We ran r2SCAN+rVV10 on a surface W atom (bonded to H and 10 W, and to C of the adsorbate; level with the adsorbate-free surface's top heavy atom; one of 4 alike) beside the adsorbed product of the step AlMe2* → AlMe* + Me* (earlier: AlMe3 monomer dissociates at its bond to Me) on clean W(110) surface (adsorbed at an areal density of 0.88/nm²) (remark: the product may have lower forms) and found that its bond length W-H is 2.22 Å, its shortest bond length W-W is 2.69 Å, its longest bond length W-W is 3.17 Å and its bond length W-C (to the adsorbate) is 2.43 Å.
We ran RPBE//rev-vdW-DF2 on the reaction Co(EtCp)2* → Co(cyclo[C(CHCH3)CHCHCHCH])(EtCp)* + H* on Si-terminated CoSi2(111) precovered with 2.7 N(CH3)2 per nm² (1.49 nm² of surface per periodic cell) and found that its energy of the transition state relative to the gas-phase reactant is 1.78 eV and its energy of the transition state less that on the clean surface, both relative to the gas is 0.75 eV.
We ran HSE06 on interstitial C in monoclinic ZrO2 (P21/c) (net spin 1 μB at charge +3 and 0 μB at charge +2, in a metastable form at charge +3) (remark: one charge is never the lowest (negative U); such values missed their lab check) and found that its relaxation energy (charge +3, from the geometry of charge +2) is 1.22 eV, its Huang Rhys factor (charge +3, from the geometry of charge +2) is 26, its effective phonon energy (charge +3, along the +3/+2 configuration coordinate) is 41 meV, its relaxation energy (charge +2, from the geometry of charge +3) is 1.56 eV, its Huang Rhys factor (charge +2, from the geometry of charge +3) is 29 and its effective phonon energy (charge +2, along the +3/+2 configuration coordinate) is 50 meV.
When the etch step (*Si)(*SiH)2Si• + Br2(g) → (*Si)(*SiH)2SiBr + Br(g) (the dangling bond taking Br from Br2) on Si(110) surface with each topmost Si atom bonded to one H atom (computational cell spanning 1.25 nm² in the surface plane) is calculated with RPBE//r2SCAN+rVV10 (remark: not checked against measurements), the desorption energy of the gaseous product is 0.27 eV.